DFT results

Q: What does MS-PBEl give for N incorporated on the S sublattice (site 2 of 3) in enargite-type Cu$_3$SbS$_4$ (1 in every 16 substituted)?
A: The density of states within about 0.4 eV of the Fermi level is 0.308 states/eV per atom.

Task: estimate the rev-vdW-DF2 result for neutral antisite Ge on the Rh sublattice in Ba$_2$RuRhGe$_2$ in P-4m2 (24-atom simulation cell).
Answer: density of states within about 0.4 eV of the Fermi level 0.671 states/eV per atom

Q: What does r2SCAN give for TaWSi$_2$C$_4$ in Cm?
A: The density of states within about 0.4 eV of the Fermi level is 0.278 states/eV per atom.

Task: estimate the TM result for YFePdSi$_2$ in I-4m2.
Answer: density of states within about 0.4 eV of the Fermi level 0.557 states/eV per atom

Q: What does PBEsol give for Ir incorporated on the Pd sublattice in PdTe$_2$ (palladium ditelluride) in P-3m1 (with 25% iridium)?
A: The density of states within about 0.4 eV of the Fermi level is 0.416 states/eV per atom.

Task: estimate the LAK result for CsRu$_2$As$_2$ in I4/mmm.
Answer: density of states within about 0.4 eV of the Fermi level 0.672 states/eV per atom

Q: What does r2SCAN+rVV10 give for In incorporated on the Mg sublattice in antiperovskite MgCo$_3$C in Pm-3m (with 25% indium)?
A: The density of states within about 0.4 eV of the Fermi level is 0.766 states/eV per atom, the spin polarisation near the Fermi level is -22.71 %, the net spin moment of the cell is 11.29 μB and the largest spin moment on one atom is 1.052 μB.

Task: estimate the AM05 result for BaRhF$_6$ (barium hexafluororhodate(IV)) in R-3m.
Answer: density of states within about 0.4 eV of the Fermi level 0.662 states/eV per atom, spin polarisation near the Fermi level -51.01 % and largest spin moment on one atom 0.636 μB

Task: estimate the HSE06 result for Li incorporated on the Fe sublattice (15-fold site) in xifengite (Fe$_5$Si$_3$) (1 in every 20 substituted).
Answer: density of states within about 0.4 eV of the Fermi level 0.245 states/eV per atom, spin polarisation near the Fermi level -20.34 %, net spin moment of the cell 38.37 μB and largest spin moment on one atom 2.590 μB

Q: What does HSE03 give for Os incorporated on the Ru sublattice in V$_2$Ru in I4/mmm (1 in every 9 substituted)?
A: The density of states within about 0.4 eV of the Fermi level is 0.602 states/eV per atom.

Task: estimate the rev-vdW-DF2 result for In$_5$SbTe$_9$ in P31m.
Answer: density of states within about 0.4 eV of the Fermi level 0.423 states/eV per atom

Q: What does r2SCAN give for Mg$_5$Ni in P-62m?
A: The density of states within about 0.4 eV of the Fermi level is 0.423 states/eV per atom.